LDA on r2SCAN+rVV10 geometries predicts that Zr_Al at the 180° (10-10) domain wall in wurtzite AlN (IDB* zigzag inversion boundary, net charge +1 on the defect, defect density on the wall 1 per 93 Å², wall moving as a whole flat front) (remark: not checked against measurements; uncorrected for its images' field, which can attract the wall) has a barrier to the wall stepping through the defect in the more favourable direction of 2.699 eV, a harder-direction activation barrier for a domain-wall step across the defect of 2.707 eV, a largest overall uphill energy for the domain wall to get past the defect, easier of the two directions of 3.043 eV and an overall migration barrier of the domain wall past the defect in the harder direction of 3.070 eV.
HSE06 on r2SCAN+rVV10 geometries gives Zr in place of Hf at the 180° domain wall on (100) in polar orthorhombic (Pca21) Hf0.5Zr0.5O2 (with the tetragonal pattern kept and the polar layers in register, cations ordered in planes that alternate along c, charge 0, defect at (0, 0, 0) of the non-polar parent's cell, one defect per 51 Å² of wall, wall moving with oxygen staying in its cation tetrahedron) (remark: not checked against measurements; the fixed cell favours places midway through a step; depends on the cell's width) a barrier to the wall stepping through the defect in the more favourable direction of 0.253 eV, a harder-direction activation barrier for a domain-wall step across the defect of 0.253 eV, a largest overall uphill energy for the domain wall to get past the defect, easier of the two directions of 0.302 eV and an overall migration barrier of the domain wall past the defect in the harder direction of 0.305 eV.
HSE06 on r2SCAN+rVV10 geometries predicts that fluorine substituted for oxygen at the 180° domain wall on the (11-20) plane of LiNbO3 (space group R3c) (Y wall, defect charge +1, fractional position (0.875, 0.25, 0.625) in the non-polar parent's rhombohedral cell, areal density one defect per 82 Å²) (remark: not checked against measurements; uncorrected for its images' field, which can attract the wall) has a barrier to the wall stepping through the defect in the more favourable direction of 0.052 eV, a harder-direction activation barrier for a domain-wall step across the defect of 0.075 eV, a largest overall uphill energy for the domain wall to get past the defect, easier of the two directions of 0.278 eV and an overall migration barrier of the domain wall past the defect in the harder direction of 0.316 eV.
LDA on r2SCAN+rVV10 geometries predicts that Mg in place of Ti paired with a vacancy of O at the 180° domain wall on (100) in tetragonal PbTiO3 (with a and b clamped to SrTiO3, charge 0, defect at (0.5, 0.5, 0.5) and (0.5, 0, 0.5) of the non-polar parent's cell, one defect per 65 Å² of wall, wall moving held flat) (remark: not checked against measurements; may not be converged with the cell's length) has a barrier to the wall stepping through the defect in the more favourable direction of 0.149 eV, a harder-direction activation barrier for a domain-wall step across the defect of 0.150 eV, a largest overall uphill energy for the domain wall to get past the defect, easier of the two directions of 0.866 eV, an overall migration barrier of the domain wall past the defect in the harder direction of 0.867 eV and a domain-wall propagation barrier in the absence of the defect, at equal wall area of 0.360 eV.
r2SCAN on r2SCAN+rVV10 geometries gives an O vacancy at the 180° domain wall on (010) in polar orthorhombic (Pca2₁) HfO2 (opposite tetragonal-mode signs in the two domains, no polar-layer offset (locally Pbca), q = 0, defect at nonpolar parent coordinates (0.25, 0.25, 0.25), 4-coordinate O site, 53 Å² of DW per defect, DW motion with O crossing the cation plane) (remark: not checked against measurements) a barrier to the wall stepping through the defect in the more favourable direction of 0.900 eV, a harder-direction activation barrier for a domain-wall step across the defect of 0.901 eV, a largest overall uphill energy for the domain wall to get past the defect, easier of the two directions of 0.900 eV, an overall migration barrier of the domain wall past the defect in the harder direction of 0.906 eV and a domain-wall propagation barrier in the absence of the defect, at equal wall area of 0.856 eV.
LDA on r2SCAN+rVV10 geometries gives silver substituted for lithium at the 180° domain wall on the (11-20) plane of LiNbO3 (space group R3c) (Y wall, defect charge 0, fractional position (0.25, 0.25, 0.25) in the non-polar parent's rhombohedral cell, areal density one defect per 82 Å²) (remark: not checked against measurements) a barrier to the wall stepping through the defect in the more favourable direction of 0.046 eV, a harder-direction activation barrier for a domain-wall step across the defect of 0.157 eV, a largest overall uphill energy for the domain wall to get past the defect, easier of the two directions of 0.264 eV, an overall migration barrier of the domain wall past the defect in the harder direction of 0.271 eV and a domain-wall propagation barrier in the absence of the defect, at equal wall area of 0.141 eV.